DFT (LDA) run on Co2C [Pnnm] finished: energy of formation = -0.01 eV/atom; vs lab value: formation enthalpy 4 kcal/mol (orthorhombic, 298 K)
SevenNet-0 (machine-learned potential) run on SnGeBi4Te8 [C2/m, #12], 2D sheet, layer count 1 (remark: doubtful: it includes the strain energy of another functional's geometry) finished: energy of formation = -0.26 eV/atom
DFT-PBEsol run on ScTi3N4 [Pm-3m] finished: energy of formation = -1.96 eV/atom
DFT-PBEsol run on TiHf2C3 [I4/mmm, #139] finished: energy of formation = -0.93 eV/atom
DFT-r2SCAN run on ZrPtSi2 [Pmn21] (remark: doubtful: it includes the strain energy of another functional's geometry) finished: energy of formation = -0.73 eV/atom
r2SCAN+D3(BJ) run on Li2CO3 [C2/m] (remark: doubtful: it includes the strain energy of another functional's geometry) finished: energy of formation = -1.95 eV/atom; vs lab value: Li2CO3 (C2/c): formation enthalpy -1215.9 kJ/mol (298 K)
PBE+D3(BJ) run on Ta2GaBiSe8 [P2, #3] finished: energy of formation = -0.52 eV/atom
DFT-r2SCAN run on SnGe2Si5 [Cm] finished: energy of formation = 0.07 eV/atom
DFT-PBEsol run on InGaSe2 [R3m], sheet, 1 layer (remark: doubtful: it includes the strain energy of another functional's geometry) finished: energy of formation = -0.49 eV/atom
PET-OMat-S (machine-learned potential) run on NiW [P4/mmm, #123] finished: energy of formation = 0.08 eV/atom
MACE-MPA-0 (machine-learned potential) run on Ba3Ca3Hg4 [Amm2] finished: energy of formation = -0.43 eV/atom
DFT-r2SCAN run on Ni2CoSi6 [Immm, #71] finished: energy of formation = -0.42 eV/atom
DFT-PBE run on NiPtGe2 [Pmn2_1, #31] finished: energy of formation = -0.38 eV/atom
PBE+D3(BJ) run on Bi2SeSCl2 [Pmc2_1, #26] finished: energy of formation = -0.76 eV/atom
DFT (LDA) run on cubic cesium lead trichloride finished: energy of formation = -1.64 eV/atom
rSCAN run on ε-indium monoselenide [P-6m2, #187], 2D sheet, layer count 1 (remark: doubtful: it includes the strain energy of another functional's geometry) finished: energy of formation = -0.66 eV/atom
DFT-PBE run on Sn7Si [I-42m, #121] finished: energy of formation = 0.12 eV/atom
DFT-PBE run on Au3W5 [Im-3m, #229] finished: energy of formation = 0.64 eV/atom
DFT-PBE run on Al3In3P3SbAs2 [P31m, #157] finished: energy of formation = -0.29 eV/atom
WC run on BiSbSe3, 2D sheet (remark: doubtful: it includes the strain energy of another functional's geometry) finished: energy of formation = -0.29 eV/atom
DFT-PBEsol run on WTi2Si6 [C2/m, #12] finished: energy of formation = -0.49 eV/atom
SevenNet-0 (machine-learned potential) run on Pt2STeSe2 [P3m1, #156] (remark: doubtful: it includes the strain energy of another functional's geometry) finished: energy of formation = -0.33 eV/atom
MACE-MPA-0 (machine-learned potential) run on Li4SiGeO6 [Cm, #8] finished: energy of formation = -2.39 eV/atom
DFT-r2SCAN run on Ti6BSi2 [P-62m, #189] finished: energy of formation = -0.71 eV/atom